Ca$_{3}$Au$_{3}$PSb$_{2}$ (space group P$\bar{6}$), $\mathrm{S_{Sb}}$ defect (next to 6 Au and 3 Ca), 25% S by DFT-r2SCAN → density of electronic states g(E) within roughly 0.4 eV on either side of the Fermi level 0.172 states/eV per atom
L10 CuNi by revPBE (remark: doubtful) → density of electronic states g(E) within roughly 0.4 eV on either side of the Fermi level 1.111 states/eV per atom